First-principles data

At the DFT (r2SCAN) level, amorphous Zn0.7In0.22Ge0.08O1.19 (remark: a learned potential made the glass) shows a low-frequency dielectric constant of 13.5.
According to r2SCAN+D3, amorphous Ga12Ge11.5Sb24Se52.5 (remark: a learned potential made the glass) has a form. energy of -0.267 eV/atom.
At the r2SCAN+rVV10 level, amorphous Ta64Si36 oxide (remark: a learned potential made the glass) shows a mass density of 5.520 g/cc, an elastic modulus of 72.8 GPa, an average coordination number of the cations of 4.88, a mean bond length ⟨d⟩ of 1.843 angstrom and an energy of formation from the elements of -2.99 eV/atom.
According to a learned potential, amorphous Al0.69Si0.25Ta0.06O1.685 has a mass density of 3.080 g/cc, a total atomic number density of 78.43 atoms/nm³ and an average coordination number of the cations of 4.364.
At the DFT (r2SCAN) level, amorphous Zn0.54In0.34Si0.12O1.29 (remark: a learned potential made the glass) shows a low-frequency dielectric constant of 12.3.
At the DFT (r2SCAN) level, amorphous Co80Y12Mo8 (remark: a learned potential made the glass) shows a mass density of 8.082 g/cc, an average number of nearest neighbors per atom of 12.2, a mean bond length ⟨d⟩ of 2.662 angstrom and an energy of formation from the elements of 0.103 eV/atom.
According to r2SCAN+rVV10, amorphous La0.73Si0.19Hf0.08O1.635 (remark: a learned potential made the glass) has a mass density of 5.949 g/cc, an elastic modulus of 87.8 GPa, an average coordination number of the cations of 6.21, a mean bond length ⟨d⟩ of 2.352 angstrom and an energy of formation from the elements of -3.63 eV/atom.
At the DFT (r2SCAN) level, amorphous Zr0.51Hf0.29Lu0.12Ti0.08O1.94 (remark: a learned potential made the glass) shows a low-frequency dielectric constant of 22.8.
According to r2SCAN with HSE06's shift, amorphous Sb17As6Te40Se37 (remark: a learned potential made the glass) has an optical constant n at 1550 nm of 4.145.
At the DFT (r2SCAN) level, amorphous Al0.52Hf0.33Zr0.15O1.74 (remark: a learned potential made the glass) shows a low-frequency dielectric constant of 14.6.
At the r2SCAN+rVV10 level, amorphous C0.95H0.05 (mass density 3.389 g cm⁻³) (remark: a learned potential made the glass) shows an elastic modulus of 919 GPa, an average number of nearest neighbors per atom of 3.87, a mean bond length ⟨d⟩ of 1.511 angstrom, an energy of formation from the elements of 0.602 eV/atom and a p of 28 GPa.
According to r2SCAN+rVV10, amorphous Sb13As8Te79 (remark: a learned potential made the glass) has a mass density of 5.748 g/cc, an elastic modulus of 19.5 GPa, an average number of nearest neighbors per atom of 2.47, a mean bond length ⟨d⟩ of 2.835 angstrom and an energy of formation from the elements of 0.0808 eV/atom.